triclinic Cu7GaAl4 [P-1, No. 2], neutral V_Cu (next to 5 Al, 6 Cu and 1 Ga), 24-atom cell, from the pure elements | r2SCAN+D3(BJ)-ATM | formation energy E_f 1.0 eV
(100) tetragonal AlBN2 surface [P-4m2, No. 115], 4.2 Å film | DFT (r2SCAN) | calculated band gap 1.7 eV
MgHf2Ni2, (100) film, about 7 Å thick (on the ordered crystal's own axes), with Zr for the outermost Hf | DFT (r2SCAN) | work function Φ 3.8 eV
orthorhombic CoNi5 [Cmmm, No. 65] | EAM (force field) | volume 11 A^3/atom
CsAuTe, (001) film, about 14 Å thick, with Rb for the outermost Cs | DFT (PBEsol) | calculated smallest valence-to-conduction band gap at the same k-point 1.086 eV
tetragonal RuAl5 [I4/mcm, No. 140], Si_Al (2-fold site), 10% Si | HSE03 | N(E) within ~0.4 eV of E_F 0.326 states/eV per atom
monoclinic silver dichromate [C2/m, No. 12], Nb_Cr, 1 in 6 | DFT (r2SCAN) (remark: doubtful) | substitution energy E_sub -1.7 eV
orthorhombic Au4InSn2 [Pbam, No. 55] | HSEsol (remark: doubtful) | N(E) within ~0.4 eV of E_F 0.274 states/eV per atom
monoclinic Sn3Si8C3 [Cm, No. 8] | DFT (r2SCAN) | N(E) within ~0.4 eV of E_F 0.166 states/eV per atom
tetragonal Ga4NP2As [P-4m2, No. 115], S_P, 1 in 8 | SCAN+rVV10 (remark: doubtful: it includes the strain energy of another functional's geometry) | substitution energy E_sub 0.0 eV
monoclinic Cu3Ag6Pd3Sn4 [Cm, No. 8] | DFT (r2SCAN) | volume 17 A^3/atom
orthorhombic zinc metagermanate [Pnma, No. 62], Se_Zn, 1 in 8 | r2SCAN0 | calculated HOMO-LUMO gap 2.833 eV
(110) monoclinic Nb5V surface [C2/m, No. 12], 12.2 Å film | DFT (r2SCAN) | N(E) within ~0.2 eV of E_F 1.233 states/eV per atom
HfCl2Br2 [P2/c], V substituting for Hf, 1 in 6 | rVV10 | net magnetic moment of the simulation cell (spin only) 1 μB | largest single-site spin moment (m_max) 0.986 μB
tetragonal Mn3Au4 [I4/mmm, No. 139] | PET-OMat-S (machine-learned potential) (remark: not the ground state; without LO-TO splitting) | highest Γ-point phonon frequency 204 cm⁻¹
Ag2SeO3 [P21/c], P substituting for O (site 3 of 3), 4.17% P | MGGAC | net magnetic moment of the simulation cell (spin only) 1.017 μB | largest single-site spin moment (m_max) 0.133 μB